{"compound": "Zr₉O₁₀", "space_group": "C2, No. 5", "system": "compare: mixture", "method": "PBEsol against the same mixture relaxed again", "energy above the competing phase assemblage at the GGA-PBEsol level [meV per atom]": 32}